With rev-vdW-DF2//r²SCAN+rVV10, we obtain for methylsilane adsorbed on amorphous SiO2 film surface with an areal OH density of 4.1/nm² (surface cell area 1.45 nm²) (remark: not checked against measurements; one patch of a glass that a learned potential made; the slab has a lower form) a non-dissociative adsorption energy (negative if bound) of -0.48 eV.

With ωB97M-V//ωB97X-D3(BJ), we obtain for the reaction HfCl(NH2)2⁺(g) → Hf(NH2)2(g) + Cl⁺(g) (remark: not checked against measurements; the spin-orbit correction may lower a closed shell slightly too much) a reaction energy for dissociation at 0 K of 11.72 eV.

With binary-encounter-Bethe (BEB) theory on Hartree-Fock orbitals with an ωB97M-V threshold, we obtain for gaseous YOF (name: fluorooxoyttrium) (remark: not checked against measurements; Hartree-Fock's electronic state may differ from DFT's) a total ionization cross section at an incident electron energy of 70 eV of 7.97 Å², a total ionization cross section at an incident electron energy of 100 eV of 7.98 Å², a total ionization cross section at an incident electron energy of 200 eV of 6.69 Å², a total ionization cross section at an incident electron energy of 500 eV of 4.12 Å² and a total ionization cross section at an incident electron energy of 1000 eV of 2.55 Å².

Calculations on Au on Si's site in diamond cubic Si in Fd-3m (charge +1, spin 1, about Cs symmetry, nucleus: Si with 4 Si at 2.35 to 2.36 Å, 5.94 Å from the atom with the most spin, mean of 2 alike) with hybrid DFT (HSE06) (remark: the ground state is unsure; the isotropic part lacks core polarization) yield a ²⁹Si principal hyperfine coupling constant (smallest in magnitude) of -6.44 MHz, a middle principal silicon-29 HFC value by magnitude of -6.65 MHz and a ²⁹Si principal hyperfine coupling constant of largest magnitude of -13.8 MHz.

Calculations on an antiparallel bilayer of PtSe2 on GaSe with its upper layer shifted 7/12 of the cell's long diagonal from AbbA AcB stacking (sites lettered from the bottom, anions in capitals, strained to a common lattice, AbbA BaC is at 1/3) with r²SCAN+rVV10 (remark: not checked against measurements) yield an E_rel (reference stacking: AbbA BaC) of 10.40 meV per unit cell, a van der Waals gap (distance between facing atomic planes) of 3.238 angstrom and an electrostatic potential difference (vacuum above minus vacuum below) of -166.2 mV.

Calculations on a Zn atom (bonded to 4 O; 2.68 Å from the defect) at interstitial H (charge -1; as a hydroxyl; nearest metals Ga at 2.3 Å, Ga at 2.4 Å, Zn at 2.6 Å, Zn at 2.6 Å and Zn at 2.6 Å) in non-crystalline In–Ga–Zn oxide with [In]:[Ga]:[Zn] = 2:1:1 with HSE06 on r²SCAN geometries (remark: such values missed their lab check; a learned potential made the glass; it may ionize in a larger cell; metals trap two of the electrons, and in HSE06 such forms are almost never as stable as charge +1) yield a C_Q (e²qQ/h) of ⁶⁷Zn of 19.6 MHz.

Calculations on a shorted capacitor of polar (Pca21) Hf0.5Zr0.5O2 (001) between N-ended MoN(0001) electrodes (8 cation planes thick, ordered alloy, NiAs-type MoN strained to fit the film, abrupt single-domain model, polarization counted from cubic fluorite) with LDA on r²SCAN+rVV10 geometries (remark: the same calculation in r2SCAN+rVV10 missed its lab check; the electrode is strained by up to 8.1%; an electrode reconstructed; includes any change in the interface's bonding) yield a change in electron Schottky barrier height on polarization reversal (P away from minus toward the electrode) of -0.33 eV.

With DFT (r2SCAN), we obtain for an In atom (with a share of the trapped electrons; neighbours O at 2.12, 2.16, 2.24, 2.46 and 2.51 Å; nearest metal In at 2.81 Å; 3.75 Å from the defect) at interstitial H (charge -1; as a hydroxyl; nearest metals Ga at 2.3 Å, In at 2.4 Å, In at 2.6 Å, Zn at 2.7 Å and In at 2.7 Å) in non-crystalline In–Ga–Zn oxide with [In]:[Ga]:[Zn] = 4:1:1 (remark: not checked against measurements; a learned potential made the glass; metals trap two of the electrons, and in HSE06 such forms are almost never as stable as charge +1; without the cell's charged background, about 0.2 eV higher per unit of positive charge; with the core hole its sign may differ) an initial-state In 1s core-level shift (CLS) from the mean In binding energy in the defect-free film of 0.24 eV and an initial-state In 1s core-level binding energy shift relative to the same atom in the defect-free structure of 0.46 eV.

Calculations on antipolar orthorhombic (Pbca) HfO2 with Bi on 6.25% of the cation sites and compensating vacancies on 1.56% of the O sites (stress-free, one quasi-random Hf30Bi2O63 cell) with DFT-LDA (remark: not checked against measurements) yield a relative energy with respect to the ferroelectric Pca2_1 phase of -12.6 meV per formula unit.

Calculations on a single gas-phase pair of neutral Mg and Ag atoms (lowest state found, head-on (180° c.m. scattering), c.m. energies) with scalar-relativistic LDA (remark: not checked against measurements) yield a distance of closest approach at 1 eV of 1.864 angstrom, a distance of closest approach at 3 eV of 1.723 angstrom, a distance of closest approach at 10 eV of 1.493 angstrom, a distance of closest approach at 30 eV of 1.253 angstrom, a distance of closest approach at 100 eV of 0.991 angstrom and a distance of closest approach at 300 eV of 0.745 angstrom.

With scalar-relativistic r²SCAN, we obtain for a single gas-phase pair of neutral Sc and Ag atoms (lowest state found, referenced to the free atoms) (remark: not checked against measurements) a pair interaction energy at an interatomic distance of 0.25 Å of 10173.5 eV, a pair interaction energy at an interatomic distance of 0.3 Å of 6727.5 eV, a pair interaction energy at an interatomic distance of 0.35 Å of 4518.6 eV, a pair interaction energy at an interatomic distance of 0.4 Å of 3163.5 eV, a pair interaction energy at an interatomic distance of 0.45 Å of 2285.3 eV and a pair interaction energy at an interatomic distance of 0.5 Å of 1693.1 eV.

With HSE06 on r²SCAN geometries, we obtain for an In atom (neighbours O at 2.08, 2.08, 2.14, 2.31 and 2.31 Å; nearest metal Zn at 3.17 Å; 4.2 Å from the defect) at an O vacancy (charge +1; the missing O was bonded to 2 In and 2 Zn; nearest metals In at 1.9 Å, In at 2.3 Å, Zn at 2.3 Å, Zn at 2.4 Å and Zn at 3.4 Å) in amorphous In-Ga-Zn oxide (In:Ga:Zn = 1:3:2) (remark: not checked against measurements; a learned potential made the glass; this method's Ga and In couplings were 30 to 70% too small in two measured radicals; the isotropic part lacks core polarization; this form is never the stable one in HSE06) an isotropic ¹¹⁵In HFCC of 407 MHz, a smallest-magnitude principal value of the ¹¹⁵In hyperfine tensor of 402 MHz, a ¹¹⁵In HFCC (intermediate-magnitude principal component) of 402 MHz and a principal ¹¹⁵In hyperfine coupling constant of greatest magnitude of 418 MHz.